Simulation summary

amorphous phase of InGaZnO4 (270 K/ps quench), In atom (neighbours O at 2.06, 2.09, 2.11, 2.20 and 2.35 Å; nearest metal Ga at 2.92 Å; 2.33 Å from the defect) at an O vacancy (charge +1; the missing O was bonded to 2 In and 1 Ga; nearest metals Ga at 1.3 Å, In at 2.3 Å, In at 3.0 Å, Zn at 3.1 Å and Zn at 3.6 Å) | LAK on r²SCAN geometries (remark: not checked against measurements; a learned potential made the glass; it may ionize in a larger cell; the isotropic part lacks core polarization; this form is never the stable one in HSE06) | isotropic ¹¹⁵In HFCC 298 MHz | principal hyperfine parameter A_ii of ¹¹⁵In (smallest in magnitude) 285 MHz | principal value of A(¹¹⁵In) with the second-largest magnitude 286 MHz | ¹¹⁵In hyperfine interaction along the principal axis of strongest coupling 324 MHz